Calculated properties

formula & symmetry & system & theory & result \\
\hline
SiGe & P-6m2 & +0.8% biaxial strain in the (10-10) plane & Tersoff (force field) & lowest zone-centre optic mode frequency (negative when imaginary) 84.42 cm^-1 \\
NaInO2 & R-3m & (0001) biaxial strain, ε∥ = +2.4%, ε⊥ = 0 & GGA-PBE & lowest zone-centre optic mode frequency (negative when imaginary) 122.5 cm^-1; mean high-frequency relative permittivity 4.093; static refractive index n(0) averaged over directions 2.023 \\
orthorhombic MgGeN2 & Pna21 & -0.75% biaxial strain parallel to (001) & GGA-PBE & lowest zone-centre optic mode frequency (negative when imaginary) 157.2 cm^-1; mean high-frequency relative permittivity 4.997; static refractive index n(0) averaged over directions 2.235 \\
Ga5P3As2 & R3m & - & GFN1-xTB (tight binding) & lowest zone-centre optic mode frequency (negative when imaginary) 42.21 cm^-1 \\